Compound, Case, Theory, Remark, Intrinsic E_c from the steepest slope of the path (forward) [MV/cm], "Intrinsic switching field from the maximum slope of the energy path, backward [MV/cm]"
polar o-HfO2 co-doped on the cation sublattice with Si (3.12%) and Ce (3.12%), "stress-free, one quasi-random Hf30SiCeO64 cell, uniform polarization reversal with the polar and spacer layers swapping roles", r²SCAN, the same calculation in r2SCAN+rVV10 missed its lab check; another path to the same state is lower; real films switch at far lower fields, 11.6, 12.0
"Hf0.5Zr0.5O2:Lu (Pca2₁, 6.25% cation-site substitution, 1.56% of O sites vacant for charge balance)", "(001) film at +2% biaxial strain, one quasi-random Hf15Zr15Lu2O63 cell, uniform polarization reversal with the polar and spacer layers swapping roles", LDA, the same calculation in r2SCAN+rVV10 missed its lab check; real films switch at far lower fields, 26.4, 28.9
polar orthorhombic (Pca21) Hf0.75Zr0.25O2 with Ge on 3.12% of the cation sites, "stress-free, one quasi-random Hf23Zr8GeO64 cell, uniform polarization reversal with oxygen crossing the cation planes, through Pbcm", r²SCAN, the same calculation in r2SCAN+rVV10 missed its lab check; real films switch at far lower fields, 17.2, 17.5
"Pca21-phase HfO2 with strontium on 3.12% of its cation sites, 1.56% of its O sites vacant to compensate and a further 1.56% vacant without compensation", "stress-free, one quasi-random Hf31SrO62 cell, uniform polarization reversal with oxygen crossing the cation planes, through Pbcm", GGA-PBEsol, the same calculation in r2SCAN+rVV10 missed its lab check; real films switch at far lower fields, 18.6, 18.7
"Hf0.5Zr0.5O2:Mg (Pca2₁, 6.25% cation-site substitution, 3.12% of O sites vacant for charge balance)", "(001) film at 0% biaxial strain, one quasi-random Hf15Zr15Mg2O62 cell, uniform polarization reversal with oxygen crossing the cation planes, through Pbcm", r²SCAN+rVV10, this method missed its lab check; real films switch at far lower fields, 20.7, 14.2
polar orthorhombic (Pca21) ZrO2, "(101) film at +3% biaxial strain, uniform polarization reversal through the tetragonal structure", LDA, the same calculation in r2SCAN+rVV10 missed its lab check; the tetragonal structure is distorted; real films switch at far lower fields, 8.5, 7.7
polar o-Hf0.5Zr0.5O2 co-doped on the cation sublattice with La (12.5%) and Mo (6.25%), "stress-free, one quasi-random Hf13Zr13La4Mo2O64 cell, uniform polarization reversal with oxygen crossing the cation planes, through Pbcm", LDA, the same calculation in r2SCAN+rVV10 missed its lab check; real films switch at far lower fields, 17.1, 19.9
polar o-ZrO2 co-doped on the cation sublattice with Ge (3.12%) and Ce (3.12%), "stress-free, one quasi-random Zr30GeCeO64 cell, uniform polarization reversal with the polar and spacer layers swapping roles", r²SCAN+rVV10, this method missed its lab check; real films switch at far lower fields, 8.0, 6.5
wurtzite AlN with 4.17% B and 4.17% Gd on the cation sublattice, "stress-free, one quasi-random Al44B2Gd2N48 cell, uniform polarization reversal through the layered hexagonal structure", r²SCAN, the same calculation in r2SCAN+rVV10 missed its lab check; real films switch at far lower fields, 34.2, 35.8
polar o-HfO2 co-doped on the cation sublattice with Sr (3.12%) and Nb (6.25%), "stress-free, one quasi-random Hf29Nb2SrO64 cell, uniform polarization reversal with oxygen crossing the cation planes, through Pbcm", LDA, the same calculation in r2SCAN+rVV10 missed its lab check; real films switch at far lower fields, 19.1, 20.0
S-substituted polar orthorhombic HfO2 (Pca2_1) with S on 3.12% of the anion sites, "stress-free, Hf32O62S2 cell, uniform polarization reversal with the polar and spacer layers swapping roles", GGA-PBEsol, the same calculation in r2SCAN+rVV10 missed its lab check; real films switch at far lower fields, 15.9, 15.0
"Hf0.25Zr0.75O2:Ba (Pca2₁, 3.12% cation-site substitution, 1.56% of O sites vacant for charge balance)", "stress-free, one quasi-random Zr24Hf7BaO63 cell, uniform polarization reversal with oxygen crossing the cation planes, through Pbcm", LDA, the same calculation in r2SCAN+rVV10 missed its lab check; real films switch at far lower fields, 15.8, 16.7
polar orthorhombic (Pca21) Hf0.5Zr0.5O2 with Ti on 12.5% of the cation sites, "(111) film at +2% biaxial strain, one quasi-random Hf14Zr14Ti4O64 cell, uniform polarization reversal with oxygen crossing the cation planes, through Pbcm", r²SCAN+rVV10, this method missed its lab check; real films switch at far lower fields, 13.1, 14.2
polar orthorhombic (Pca21) Hf0.75Zr0.25O2 with Si on 3.12% of the cation sites, "stress-free, one quasi-random Hf23Zr8SiO64 cell, uniform polarization reversal through the tetragonal structure", r²SCAN+rVV10, this method missed its lab check; the tetragonal structure is distorted; real films switch at far lower fields, 10.8, 9.4